Calculated properties

Task: estimate the r2SCAN+rVV10 result for Mn12F23 (space group Imm2).
Answer: magnetic moment per atom 0.0 μB/atom

Task: estimate the PBEsol result for KLiMn₂O₅ (space group P1, triclinic).
Answer: magnetic moment per atom 0.0 μB/atom

Q: What does r2SCAN+rVV10 give for Li2CoBr2Cl2 (space group Cmmm)?
A: The magnetic moment per atom is 0.0 μB/atom.

Task: estimate the vdW-DF-cx result for BaGe2Br6 (space group R3).
Answer: magnetic moment per atom 0.0 μB/atom